{"formula": "amorphous LaHfON (36.2 at.% La, 4.9 at.% Hf, 48.3 at.% O and 10.6 at.% N)", "xc": "DFT (r2SCAN)", "remark": "a learned potential made the glass", "static k value": 25.8}
{"formula": "amorphous SiBON (37.7 at.% Si, 2.4 at.% B, 21.6 at.% O and 38.3 at.% N)", "xc": "DFT (r2SCAN)", "remark": "a learned potential made the glass", "static k value": 7.03}